With r²SCAN, we obtain for substitutional P on the Ir site at the Σ3 (111)[1-10] symmetric tilt grain boundary of CsCl-type IrAl (substitutional at the most compressed Ir site, one solute per 0.62 nm²) (remark: not checked against measurements; the solute relaxes over 1 Å off that site) a segregation energy from a substitutional site in bulk IrAl (negative if bound) of -1.09 eV.